MgLaZnIn (F-43m), (110) surface, 10.2 Å film
functional: r2SCAN+SOC
remark: doubtful: it includes the strain energy of another functional's geometry
surface energy: 0.8 J m-2

ordered SnS1.25Se0.25Te0.5 (Pm), As-for-S substitution (site 5 of 5), 1 in 10
functional: r2SCAN+D3(BJ)
substitutional energy: 1.1 eV

LaAu2GaSi (P4/nmm), neutral Si vacancy, 40-atom cell, from the pure elements
functional: HSE
remark: doubtful: it includes the strain energy of another functional's geometry
formation energy: 1.8 eV

A15 Nb3Pt, W-for-Nb substitution, 1 in 24
functional: r2SCAN+SOC
electronic density of states near the Fermi level (within about 0.4 eV): 1.026 states/eV per atom

ZrGe2N4 (I-42d)
functional: HSE
remark: doubtful: the cell and its end members may not have kept one structure
energy relative to the composition-weighted average of Zr3N4 and Ge3N4 in their I-43d forms: 84.62 meV atom⁻¹

Al2GaB3N6 (P31m)
functional: MACE-MPA-0 (machine-learned potential)
atomic volume: 8 Å^3/atom

Rb2RuCl5Br (I4mm)
functional: GGA-PBEsol
magnetic moment: 0.2 μB per atom

U4SbPN4 (Cmmm)
functional: PBEsol+SOC
remark: doubtful: the cells may be in different spin or electronic states, so their differences needn't come from the stated change
energy relative to the composition-weighted average of U2SbN2 and U2PN2 in their I4/mmm forms: 28.82 meV atom⁻¹